DFT results

SrSnO2 (Pmmn, #59) | MS0 | E_form -2.10 eV atom⁻¹
Ce2In (11-20) (P63/mmc, #194), 5.4 Å thick | r²SCAN (remark: doubtful) | spin polarization P close to the Fermi level 45.60 %
Sr2Ca6IrPd (Fm-3m, #225), neutral missing strontium atom, supercell of 30 atoms | r²SCAN | average outward displacement of the defect's nearest neighbors -0.050 Å | largest atomic shift in the host crystal 0.075 Å
Hf2ZrNi (P4/mmm), (110) surface, 4.5 Å film | PET-OMat-S (machine-learned potential) | surface formation energy 1.39 J m-2
La4InTe3 (100) (I4/mmm, #139), 12.8 Å thick | BLYP (remark: doubtful: it includes the strain energy of another functional's geometry) | surface formation energy 0.34 J m-2
Zr3IrNi2Zn3 (10-10) (P-62m, #189), 12.2 Å thick | SevenNet-l3i5 (machine-learned potential) | surface formation energy 1.49 J m-2
TiNbCo2Al2 (Pm, #6) | AM05 | DOS within ~0.4 eV of E_F 0.694 states/eV per atom
CrPd9Au2 (P4/mmm), neutral Au-on-Pd antisite (site 2 of 4), 24-atom cell | r²SCAN (remark: not the ground state) | DOS within ~0.4 eV of E_F 1.044 states/eV per atom | spin polarization P close to the Fermi level 19.97 % | largest local magnetic moment (spin contribution) 3.216 μ_B
In2Ga4Te5Se, neutral selenium-on-tellurium antisite (site 5 of 5) in a sheet, supercell of 36 atoms | EV93 (remark: doubtful) | valence band maximum below the vacuum level 4.84 eV
NbMo3S4Se4, iron-on-molybdenum substitution (next to 2 S and 4 Se) in a sheet, doped with 11.1% iron | GGA-PBEsol | DOS within ~0.4 eV of E_F 0.231 states/eV per atom
HfZrTi2N4 (R-3m), W substituting for Hf, 1 in 4 | r²SCAN | DOS within ~0.4 eV of E_F 0.380 states/eV per atom
ZnSn3Te4 (P4/mmm, #123) | HSE | DOS within ~0.4 eV of E_F 0.186 states/eV per atom